Simulation summary

Crystal & Space group & Case & Theory & Remark & Result \\
\hline
amorphous mixed oxide of indium, gallium and zinc in the atomic proportions 1:3:6 & - & O atom (bonded to 2 Ga and 1 Zn; 3.77 Å from the defect) at interstitial H (charge -1; as a hydroxyl; nearest metals Zn at 2.4 Å, Zn at 2.4 Å, Zn at 2.6 Å, Ga at 2.7 Å and Ga at 2.8 Å) & HSE06 on r²SCAN geometries & such values missed their lab check; a learned potential made the glass; metals trap two of the electrons, and in HSE06 such forms are almost never as stable as charge +1; includes a lasting rearrangement of the glass & nuclear quadrupole coupling constant C_Q of ¹⁷O 4.51 MHz \\
aqueous reaction SiF$_3$-NHSiH$_3$ + NH$_2$O⁻ (Si–N scission, SiN_x cluster model) & - & 1 M etchant, 3 more waters treated explicitly, associative channel & PBE0-D3(BJ)/SMD//B3LYP-D4 & this method missed its lab check & Gibbs free energy of association of the separated reactants into the reactant complex at 25 °C -0.6 kJ mol⁻¹; G(TS1) − G(separated reactants) for Si–N bond formation with H transfer at 25 °C 15.3 kJ mol⁻¹; free-energy difference at 25 °C (first intermediate, an adduct, minus separated reactants) -43.2 kJ mol⁻¹; Gibbs energy of the second transition state relative to the separated reactants (Si-O forms and Si-N breaks, 25 °C) -11.1 kJ/mol; relative free energy at 25 °C of the adduct formed as the second intermediate, with the sum of the isolated reactants set to zero -62.8 kJ mol⁻¹; ΔG(isolated reactants → TS3) at 25 °C with the Si-O bond forming in TS3 -19.3 kJ mol⁻¹ \\
amorphous SiC:H with a hydrogen content of 42 at.% (simulation cell Si$_{40}$C$_{44}$H$_{60}$) & - & one Ar atom, in one cell's bottleneck window, ringed by 9 silicon and 9 carbon atoms, centered 1.56 Å from the nearest atom of the unperturbed matrix, closest approach 2.09 Å between argon and hydrogen & r²SCAN+rVV10 & not checked against measurements; the glass is a bond-switching model & activation energy for permeation, from the gas phase to the top of the easiest path through the glass 2.21 eV; overall diffusion barrier along the optimal minimum-energy path (MEP) through the glass, referenced to the lowest-energy site 2.51 eV; ZPE correction to the activation energy of permeation 0.03 eV \\
bare W(110) slab & - & Si atom (in ClSi; bonded to Cl, and to 4 W of the surface) of reacted Si2Cl6 (split into ClSi (on W), Cl2Si (on W) and 3 × Cl (on W)), at a coverage of 0.88/nm² & RPBE ΔSCF on r²SCAN+rVV10 geometries & its lab check passed, but had no case like this; other products may be lower & Si 2p3/2 XPS peak position on a Fermi-referenced binding-energy scale calibrated with one measured line 99.57 eV \\
orthorhombic zirconium disilicide & Cmcm & Zr interstitial ($\mathrm{Zr_{i}}$), most favourable hollow-site position identified, excluding dumbbell configurations & DFT-r2SCAN & - & relaxation volume V$_{rel}$ calculated with a supercell of 96 lattice sites 35.2 Å^3; Bader net charge of the zirconium interstitial 0.77 e \\
Ti(NMe2)4 adsorbed on a free monolayer of MoS2, with one top S in 16 missing & - & adsorbed as the whole molecule, 0.72 per square nanometre & r²SCAN+rVV10 & the gap nearly closes, so it's sensitive to the cell and method & E$_{def}$(surface) 0.00 eV; ΔE$_{def}$ of the adsorbate 0.06 eV; interaction term of the adsorption energy, with adsorbate and surface in their deformed geometries -0.83 eV; dispersion component of the adsorption energy from the nonlocal correlation functional -0.64 eV \\
reaction Ti(N(CH3)2)4(g) + 2 SiH2Cl2(g) → TiSi2(s) + 4 CH3NCH2(g) + 2 H2(g) + 4 HCl(g) & - & - & CCSD(T) with measured sublimation enthalpies and rev-vdW-DF2's formation energy of the solid & - & 298 K reaction enthalpy 6.85 eV \\
pre-reaction complex for Mo(CO)5 + Si(OH)(CH3)(OSiH3)2 → MoH(OSi(CH3)(OSiH3)2)(CO)5 in the gas phase & - & singlet; second reactant: a molecular model of a silanol beside a methyl; surface modeled: a low-k organosilicate & ωB97X-D3(BJ) & - & S − S(separated reactants) at 298 K and 1 bar -197.0 J/(mol K); Σq_Hirshfeld (atoms of reactant 1) -0.12 e \\
diamond cubic silicon & - & Os at an interstitial site ($\mathrm{Os_{i}}$), charge: -1 e, spin state: S = 1/2, approximate point group: -42m (D$_{2d}$) & r²SCAN on HSE06 geometries & - & net unpaired spin on all osmium atoms combined 0.41 electrons; net unpaired spin on all silicon atoms combined 0.59 electrons \\
amorphous In-Ga-Zn oxide (In:Ga:Zn = 2:1:1) & - & O atom (bonded to 3 In and 1 Zn; 4.00 Å from the defect) at interstitial H (charge +1; as a hydroxyl; nearest metals In at 2.6 Å, In at 2.7 Å, In at 2.7 Å, Zn at 2.8 Å and Ga at 3.2 Å) & LAK on r²SCAN geometries & such values missed their lab check; a learned potential made the glass & nuclear quadrupole coupling constant C_Q of ¹⁷O -3.40 MHz \\
[Ni(H$_3$SiO$_4$)$_2$(H$_2$O)$_4$] (solvent: water) & - & octahedral, triplet, ligand bound by 1 O and 1 OH, protonated at O ×5 and coordinated O; ligand, in any protonation state: silicate & B3LYP-D4/C-PCM with no outer waters & - & r(O–H) for the most positive H 0.971 angstrom; vibrational zero-point energy 516.1 kJ mol⁻¹; ligancy of Ni 6 \\
near-interface Si dangling bond (back bonds: 2 Si, 1 O) in Al$_2$O$_3$ on Si(001) & - & 0.6 Å into the Si from interface 2, the lower (001) face of Si against Al2O3, total charge 0, reaction: Si• + H2 → Si-H + H & r²SCAN+rVV10 & one path at one site in one model; the released atom ends up bonded, not free; the same calculation in HSE06 missed its lab check & E$_a$ (forward) 0.89 eV \\
vacancy-compensated Y-doped Hf$_{0.5}$Zr$_{0.5}$O$_2$ (monoclinic, P21/c) with 6.25% Y on cation sites and 1.56% vacancies on O sites & - & epitaxially strained to the (001) plane of the polar phase at -2% biaxial strain, in its own lowest-energy orientation, single Hf$_{15}$Zr$_{15}$Y$_2$O$_{63}$ SQS & r²SCAN+rVV10 & - & cell volume normalized per cation site 34.06 Å^3; average in-plane stress (positive = tensile, negative = compressive) -9.9 GPa \\
amorphous mixed oxide of indium, gallium and zinc in the atomic proportions 5:1:3 & - & In atom (neighbours O at 2.04, 2.11, 2.18 and 2.28 Å; H at 1.84 Å; nearest metal Zn at 3.28 Å; 1.84 Å from the defect) at an O vacancy holding one H (charge +1; as H on metal; the missing O was bonded to 2 In, 1 Ga and 1 Zn; nearest metals In at 2.0 Å, In at 2.2 Å, Zn at 2.5 Å, Ga at 2.8 Å and Zn at 3.6 Å) & HSE06 ΔSCF on r²SCAN geometries & not checked against measurements; a learned potential made the glass; the structure isn't a minimum in HSE06; without the cell's charged background, about 0.2 eV higher per unit of positive charge & ΔBE(In 3d) relative to the In mean in the defect-free film 0.07 eV \\
H-terminated Ge(001)-(2×1) except at the reaction site & - & reaction Si3H8(g) → SiH(SiH3)2* + H* (dissociative adsorption) at the two atoms of one dimer (bare Ge and bare Ge), slab model with a 2.56 nm² lateral cell & r²SCAN+rVV10 & this method missed its lab check on barriers & activation energy from the adsorbed state 0.51 eV; transition state energy with respect to the isolated reactants -0.08 eV; ΔE‡_rev 1.93 eV; effective energy barrier (largest climb from any state to any later state on the path) 0.51 eV \\
Mg + Hg system (two neutral atoms in free space) & - & energetically most favorable electronic state identified & scalar-relativistic r²SCAN & - & highest occupied molecular orbital (HOMO) energy at r = 2 Å -3.98 eV; highest occupied molecular orbital (HOMO) energy at r = 2.2 Å -4.08 eV; highest occupied molecular orbital (HOMO) energy at r = 2.4 Å -4.20 eV; highest occupied molecular orbital (HOMO) energy at r = 2.6 Å -4.31 eV; highest occupied molecular orbital (HOMO) energy at r = 2.8 Å -4.42 eV; highest occupied molecular orbital (HOMO) energy at r = 3 Å -4.52 eV \\
RP Sr$_3$Ti$_2$O$_7$ & - & (001) film clamped to the lattice of SrVO3, space group Ccce & r²SCAN+rVV10 & not checked against measurements & mean bond distance around Sr 2.671 angstrom; shortest bond distance involving strontium 2.490 angstrom; effective coordination number (ECoN) of Sr 9.8; greatest distance of any Sr atom from its ideal site 0.04 angstrom; mean bond distance around Ti 1.933 angstrom; shortest bond distance involving titanium 1.911 angstrom \\
amorphous mixed oxide of indium, gallium and zinc in the atomic proportions 3:1:1 & - & Zn atom (neighbours O at 1.89, 1.91 and 1.97 Å; nearest metal In at 2.92 Å; 2.59 Å from the defect) at an O vacancy (charge +2; the missing O was bonded to 1 In and 3 Zn; nearest metals Zn at 2.2 Å, Zn at 2.6 Å, In at 2.7 Å, Zn at 2.7 Å and Zn at 3.3 Å) & DFT-r2SCAN & not checked against measurements; a learned potential made the glass; without the cell's charged background, about 0.2 eV higher per unit of positive charge; with the core hole its sign may differ & initial-state ΔBE(Zn 1s) vs. the Zn mean in the defect-free film 1.10 eV; ΔE$_B$(Zn 1s, initial state) with respect to the same site in the defect-free cell 1.00 eV \\
fcc Rh(100) with an ordered (1×1) H monolayer & - & 1×1 lateral periodicity & DFT-r2SCAN & not checked against measurements; the layer's order was imposed; the layer has no moiré or disorder to scatter from & interband reflection probability of electrons 0.15 \\
cubic magnesium oxide & Fm-3m & slip by 1/2[1-10] on (111) & DFT-r2SCAN & not checked against measurements & unstable stacking-fault energy, relaxed only along the normal 2507 mJ/m²; normalized displacement at the GSFE curve maximum, with atoms relaxed only normal to the fault plane 0.5; ideal shear strength (atoms relaxed only normal to the slip plane) 26.99 GPa \\
random zinc-blende Cd0.25Zn0.75Te alloy & - & - & DFT-r2SCAN & - & lattice parameter (a) 6.224 angstrom; mean Cd-Te bond length 2.813 angstrom; mean Te-Zn bond length 2.658 angstrom \\
gas-phase reaction GeH3(NEt2) → GeH2 + HNEt2 & - & - & r²SCAN-D4//PBE0-D3(BJ) & not checked against measurements & ΔH$_{rxn}$ at 298 K 154.1 kJ mol⁻¹ \\
reaction Ta((CH3)3CN)(N(CH3)2)* → Ta(N(CH3)2)* + (CH3)3CN* on Al-terminated Al3Ta(110) & - & - & r²SCAN+rVV10//rev-vdW-DF2 & the same calculation in rev-vdW-DF2 missed its lab check & energy barrier for the surface reaction from the adsorbed initial state 1.89 eV \\
aqueous-phase [Fe(H$_3$SiO$_4$)(OH)(H$_2$O)$_4$]+ & - & octahedral, sextet, ligand bound by 1 O, protonated at O ×3; ligand, in any protonation state: silicate & B3LYP-D4/C-PCM with 12 explicit outer waters & - & average Fe–O bond distance to the ligand 1.874 angstrom; ⟨r(Fe–O$_{OH}$)⟩ 1.922 angstrom; average Fe–O$_w$ bond distance 2.154 angstrom; n$_{HB}$ donated to outer-shell waters 9; number of solute–outer water hydrogen bonds with the solute as acceptor 6 \\